rigid-ion Morse (force field) predicts that the SrZrO3 (001) surface (space group C2/c) (11.1 Å film) has an E_surf of 1.37 J/m².
r²SCAN+D3(BJ) predicts that a neutral Nb vacancy in Zr3Nb2Ge3 (space group P63/mcm) (32-atom cell) has an average DOS within approximately ±0.4 eV of the Fermi level of 0.512 states/eV per atom.